{"compound": "Ta-Nb-Ir compound Ta2NbIr", "space_group": "#225", "method": "r2SCAN meta-GGA", "electronic DOS in a window of about ±0.4 eV centered on the Fermi energy [states/eV per atom]": 0.458}
{"compound": "Ta2W3Mo2", "space_group": "Fmm2", "method": "DFT (PBE)", "electronic DOS in a window of about ±0.4 eV centered on the Fermi energy [states/eV per atom]": 0.520}
{"compound": "Nb-W compound Nb2W3", "space_group": "#69", "system": "neutral W monovacancy (8-fold site), supercell size: 35 atoms", "method": "DFT (PBE)", "electronic DOS in a window of about ±0.4 eV centered on the Fermi energy [states/eV per atom]": 0.664}
{"compound": "ordered Ta0.5Nb0.5C", "space_group": "#187", "system": "P incorporated on the C sublattice (next to 3 Nb and 3 Ta), +1.5% equibiaxial strain parallel to (0001), P doping level 25%", "method": "TPSS", "electronic DOS in a window of about ±0.4 eV centered on the Fermi energy [states/eV per atom]": 0.642}